crystal, system, functional, remark, attacked-In Bader charge [e], Bader charge of the leaving oxygen [e], partial charge (Bader) on the molecule's Cl [e], net Bader charge on the transferring H [e]
InGaZnO4 glass, "reaction In-O + HCl → In-Cl + H-O of one molecule with one In-O bond, one 2.2 Å bond taken as typical, In (attacked, 5 O neighbours) and O (leaving, 2 Zn and 2 In neighbours at 103°, 104° and 105° to the bond), once reacted", r2SCAN+rVV10, a learned potential made the glass; other bonds change too; the molecule falls apart with no barrier, 1.89, -1.26, -0.66, 0.61